Calculated properties

Ti₄Zr₂NbHfAs₄ [Amm2] by PBEsol => longitudinal sound speed in the polycrystalline material 5.699 km/s, transverse acoustic velocity v_T in polycrystalline form 3.050 km/s, Debye temperature from elastic constants 396.4 K
RbK5As2 [P3m1], (11-20) surface, 14.4 Å film by r2SCAN => CBM depth below vacuum 2.01 eV
ordered In₀.₃₇₅Ga₀.₆₂₅P₀.₂₅As₀.₇₅ [P1] by HSE06 => theoretical maximum bandgap in the neighbourhood of the Fermi energy 0.862 eV, theoretical ε(lowest unoccupied) − ε(highest occupied) 0.862 eV
(010) Zr₆C₂O surface [Pnnm], 11.3 Å thick film by SCAN+rVV10 => work function Φ 3.08 eV
CsKI2O6 [Pm] by SevenNet-0 (machine-learned potential) => highest Γ-point phonon frequency of the simulation cell 779.9 cm-1
ordered V₂Hf₀.₅Ti₀.₅O₅ [Amm2] by PBEsol => electronic DOS in a window of about ±0.4 eV centered on the Fermi energy 0.621 states/eV per atom, spin polarization near E_F 95.54 %, largest local spin magnetic moment μ_spin 1.498 Bohr magnetons
InCoTi₂ [C2/m] by PBEsol (remark: without LO-TO splitting) => maximum zone-center phonon frequency (no LO-TO splitting) 300 cm-1
PtSrTeO₆ [P312] by LDA => direction-averaged optical dielectric constant 4.345, long-wavelength index of refraction (isotropic average) 2.084, double refraction (n_e − n_o) -0.418